First-principles data

Compound  System  Theory  Remark  Result
low-density amorphous InGaZnO₄ (5.53 g/cm³)  O atom (bonded to 1 Ga and 2 Zn; 3.78 Å from the defect) at interstitial H (charge -1; as H on metal; nearest metals Zn at 1.7 Å, Zn at 1.9 Å, Zn at 2.1 Å, Ga at 2.7 Å and Zn at 2.7 Å)  r²SCAN  not checked against measurements; a learned potential made the glass; usually not the lowest form at this charge; without the cell's charged background, about 0.2 eV higher per unit of positive charge; with the core hole its sign may differ  O 1s XPS binding energy shift (initial-state approximation) referenced to the mean of all O sites in the defect-free film -0.33 eV; O 1s BE shift (initial state only, same atom, defective minus pristine) -0.14 eV
AsEt3 adsorbed on α-cristobalite SiO2(101) with 4.9 single silanols per nm²  not dissociated, surface concentration 0.61E14 cm-2  RPBE-D3//r²SCAN+rVV10  the same calculation in r2SCAN+rVV10 missed its lab check  E_ads (negative for stable adsorption) -0.65 eV